Q: What does r2SCAN ΔSCF on r2SCAN+rVV10 geometries give for an O atom (in C2H6O3P; bonded to P; accepting 2 H bonds from O) of the adsorbed product of the step O-H* + PO(OMe)3 → O-PO(OMe)2* + MeOH on α-cristobalite SiO2(101) with 4.9 single silanols per nm² (coverage 0.61 per nm²) (remark: its lab check passed, but had no case like this; the product may have lower forms)?
A: The O 1s core ionization energy (relative to the vacuum level of the surface with no adsorbate, calibrated using one experimental peak) is 537.45 eV, the O 1s chemical shift referenced to the substrate's own O 1s line is -0.53 eV, the O 1s BE shift from the substrate line (initial-state part only) is -0.46 eV and the final-state contribution to the O 1s core-level shift relative to the substrate peak is -0.07 eV.

Q: What does HSE06 ΔSCF on r2SCAN+rVV10 geometries give for a surface O atom (bonded to 2 Hf; 0.2 Å below the adsorbate-free surface's top heavy atom) beside intact adsorbed Hf(NMe2)4 on bare monoclinic HfO2(001) (coverage 0.95 per nm²) (remark: its lab check passed, but had no case like this; the surface is metastable, as it has a lower form; partly dissociated, with a bond stretched by over 18%; includes a rearrangement of the slab)?
A: The O 1s core ionization energy (relative to the vacuum level of the surface with no adsorbate, calibrated using one experimental peak) is 534.95 eV and the O 1s chemical shift referenced to the substrate's own O 1s line is -1.09 eV.